Simulation summary

Task: estimate the GGA-PBE result for SnSiGe2O8 [P2/m] (+2.25% shear deformation between [001] and [010]).
Answer: frequency of the lowest Γ-point optical mode (negative values denote imaginary frequencies) 140.2 cm^-1

Q: What does DFT-LDA give for indium gallium phosphide (InGaP2) [P3m1]?
A: The frequency of the lowest Γ-point optical mode (negative values denote imaginary frequencies) is 45.72 cm^-1.

Task: estimate the GGA-PBEsol result for Sr2H2ClBr [P4mm] (pressure: 8 GPa).
Answer: frequency of the lowest Γ-point optical mode (negative values denote imaginary frequencies) 105.0 cm^-1, average electronic part of the relative permittivity 4.228, zero-frequency electronic refractive index (directional average) 2.056 and birefringence (ne − no) 0.012

Task: estimate the GGA-PBE result for half-Heusler YPtSb (+2% biaxial (001) strain at constant perpendicular cell length).
Answer: frequency of the lowest Γ-point optical mode (negative values denote imaginary frequencies) 106.2 cm^-1

Task: estimate the GGA-PBE result for InGa2SbAs2 [P3m1].
Answer: frequency of the lowest Γ-point optical mode (negative values denote imaginary frequencies) 39.27 cm^-1

Task: estimate the r²SCAN result for intermetallic RuSn2 [P4_2/mnm].
Answer: frequency of the lowest Γ-point optical mode (negative values denote imaginary frequencies) 47.28 cm^-1

Q: What does GGA-PBE give for vacancy-ordered double perovskite Cs2SnCl6 (biaxially strained by -3% in the (110) plane)?
A: The frequency of the lowest Γ-point optical mode (negative values denote imaginary frequencies) is 25.55 cm^-1.

Task: estimate the SevenNet-0 (machine-learned potential) result for Be2Zn2S3Se [P3m1].
Answer: frequency of the lowest Γ-point optical mode (negative values denote imaginary frequencies) 60.82 cm^-1

Q: What does PET-OMat-S (machine-learned potential) give for yttrium scandium aluminum nitride (Y3Sc3AlN7) [R3m]?
A: The frequency of the lowest Γ-point optical mode (negative values denote imaginary frequencies) is 71.71 cm^-1.

Task: estimate the PET-OMAD-S (machine-learned potential) result for cadmium mercury selenide (CdHgSe2) [P3m1] (ε_[1-100] = -2.4%, uniaxial).
Answer: frequency of the lowest Γ-point optical mode (negative values denote imaginary frequencies) 24.06 cm^-1

Task: estimate the GGA-PBE result for aluminum nitride (AlN) [F-43m] (ε_[111] = +0.75%, uniaxial).
Answer: frequency of the lowest Γ-point optical mode (negative values denote imaginary frequencies) 633.6 cm^-1, average electronic part of the relative permittivity 4.596, zero-frequency electronic refractive index (directional average) 2.144 and birefringence (ne − no) 0.007
In experiments on unstrained AlN (wurtzite, P63mc), the refractive index is 2.15 (300 K, infrared). In experiments on unstrained AlN (zinc blende, F-43m), the electronic permittivity is 4.2.

Q: What does GGA-PBEsol give for lithium aluminum telluride (LiAlTe2) [R3m]?
A: The frequency of the lowest Γ-point optical mode (negative values denote imaginary frequencies) is 36.63 cm^-1.

Task: estimate the GGA-PBE result for hexagonal CsMgCl3 [P63/mmc] (-0.5% biaxial strain in the (0001) plane).
Answer: frequency of the lowest Γ-point optical mode (negative values denote imaginary frequencies) 30.45 cm^-1, average electronic part of the relative permittivity 2.641, zero-frequency electronic refractive index (directional average) 1.625 and birefringence (ne − no) 0.016

Task: estimate the PET-MAD-S 1.6 (machine-learned potential) result for scandium indium nitride (ScInN2) [P-3m1].
Answer: frequency of the lowest Γ-point optical mode (negative values denote imaginary frequencies) 79.05 cm^-1

Task: estimate the GFN1-xTB (tight binding) result for molybdenum rhenium sulfide (Mo3ReS8) [Imm2] (remark: doubtful: it relaxed to a cell whose proportions differ from the given one's by over 8%).
Answer: frequency of the lowest Γ-point optical mode (negative values denote imaginary frequencies) 18.14 cm^-1

Q: What does PET-OMat-S (machine-learned potential) give for Sc3InAlN5 [Imm2]?
A: The frequency of the lowest Γ-point optical mode (negative values denote imaginary frequencies) is -138.2 cm^-1.

Task: estimate the PET-MAD-S 1.6 (machine-learned potential) result for InSbAl2N4 [Pm].
Answer: frequency of the lowest Γ-point optical mode (negative values denote imaginary frequencies) 99.34 cm^-1

Q: What does GGA-PBE give for intermetallic TaW3 [P2/m]?
A: The frequency of the lowest Γ-point optical mode (negative values denote imaginary frequencies) is 143.0 cm^-1.

Q: What does rigid-ion Morse (force field) give for zirconium titanium oxide (ZrTiO4) [Cmmm] (biaxially strained by +0.8% in the (100) plane)?
A: The frequency of the lowest Γ-point optical mode (negative values denote imaginary frequencies) is 177.3 cm^-1.

Task: estimate the GFN1-xTB (tight binding) result for hcp Ag.
Answer: frequency of the lowest Γ-point optical mode (negative values denote imaginary frequencies) 64.17 cm^-1

Q: What does EAM (force field) give for B11 TiAg [P4/nmm]?
A: The frequency of the lowest Γ-point optical mode (negative values denote imaginary frequencies) is 84.49 cm^-1.

Q: What does PET-OMat-S (machine-learned potential) give for titanium hafnium niobium nitride (TiHfNbN3) [P3m1]?
A: The frequency of the lowest Γ-point optical mode (negative values denote imaginary frequencies) is 112.5 cm^-1.

Task: estimate the GGA-PBE result for beta-cristobalite SiO2 [I-42d] (biaxially strained by -0.5% in the (001) plane).
Answer: frequency of the lowest Γ-point optical mode (negative values denote imaginary frequencies) 127.9 cm^-1, average electronic part of the relative permittivity 2.208, zero-frequency electronic refractive index (directional average) 1.486 and birefringence (ne − no) 0.007
As measured, unstrained SiO2 (quartz (amethyst), P3121) has a size of the birefringence of 0.009 (single crystal). As measured, unstrained SiO2 (tridymite) has a refractive index of 1.47 (average). As measured, unstrained SiO2 (α-quartz, P3121) has an electronic permittivity of 2.4.

Q: What does PET-OMAD-S (machine-learned potential) give for a sheet of GaSe (+0.5% uniaxial strain along a shortest lattice vector)?
A: The frequency of the lowest Γ-point optical mode (negative values denote imaginary frequencies) is 48.87 cm^-1.